With r2SCAN, we obtain for YAlB$_4$(221) surface (No. 65) a γ$_{surf}$ of 1.96 J m-2.
Calculations on the (01-12) surface of PbYBiZrO6 (R3) with r²SCAN+rVV10 yield a γ$_{surf}$ of 0.99 J m-2.
Calculations on the (100) surface of Mn3Ta2O8 (I41/a) with r²SCAN+U (remark: perhaps lowered by a distortion) yield a γ$_{surf}$ of 0.93 J m-2.
Calculations on R-31(10-3) surface (No. 4) with r²SCAN+rVV10 yield a γ$_{surf}$ of 0.14 J m-2.
Calculations on YMnCu$_4$(111) surface (No. 216) with r2SCAN yield a γ$_{surf}$ of 1.47 J m-2.
Calculations on ordered In$_{0.25}$Ga$_{0.75}$Se(201) surface (No. 62) with r²SCAN+rVV10 yield a γ$_{surf}$ of 0.54 J m-2.
Calculations on dithorium tricarbide(310) surface (No. 220) with r2SCAN yield a γ$_{surf}$ of 1.40 J m-2.
Calculations on the (110) surface of Rb2WO3(TeO3) (P-43m) with r2SCAN yield a γ$_{surf}$ of 0.56 J m-2.
Calculations on mercury titanate(0001) surface (No. 148) with r2SCAN yield a γ$_{surf}$ of 0.52 J m-2.
Calculations on the (10-14) surface of NiMoN2 (P63/mmc) with r2SCAN yield a γ$_{surf}$ of 2.36 J m-2.
Calculations on CoFe$_4$Te$_4$(001) surface (No. 25) with r2SCAN (remark: may be polar) yield a γ$_{surf}$ of 0.16 J m-2.
Calculations on the (110) surface of Sn3Ge (P-4m2) with r2SCAN yield a γ$_{surf}$ of 0.68 J m-2.
Calculations on CsTaS$_3$(10-11) surface (No. 194) with r²SCAN+rVV10 (remark: perhaps lowered by a distortion) yield a γ$_{surf}$ of 0.30 J m-2.
Calculations on TiW$_7$(101) surface (No. 123) with r2SCAN yield a γ$_{surf}$ of 3.74 J m-2.
With r2SCAN, we obtain for the (201) surface of HoYO2(O2) (Cm) a γ$_{surf}$ of 1.13 J m-2.
Calculations on magnesium silicon arsenide(116) surface (No. 112) with r2SCAN yield a γ$_{surf}$ of 0.74 J m-2.
With r2SCAN, we obtain for γ-manganese monoselenide(10-10) surface a γ$_{surf}$ of 0.45 J m-2.
Calculations on MgInAlSnSb$_4$(100) surface (No. 82) with r2SCAN yield a γ$_{surf}$ of 0.65 J m-2.
With r²SCAN+rVV10, we obtain for the (310) surface of bcc SF6 (Im-3m) (remark: perhaps lowered by a distortion) a γ$_{surf}$ of 0.07 J m-2.
Calculations on AlGe$_2$As(021) surface (No. 25) with r2SCAN (remark: may be polar) yield a γ$_{surf}$ of 1.11 J m-2.
Calculations on Li$_3$InP$_2$(110) surface (No. 64) with r2SCAN yield a γ$_{surf}$ of 0.69 J m-2.
With r²SCAN+rVV10, we obtain for strontium nickelate(110) surface (No. 15) (NM calculation) a γ$_{surf}$ of 1.12 J m-2.
Calculations on silicon monoselenide(111) surface (No. 36) with r²SCAN+D4 (remark: perhaps lowered by a distortion) yield a γ$_{surf}$ of 0.55 J m-2.
With r2SCAN, we obtain for ScFe(110) surface (No. 221) a γ$_{surf}$ of 0.75 J m-2.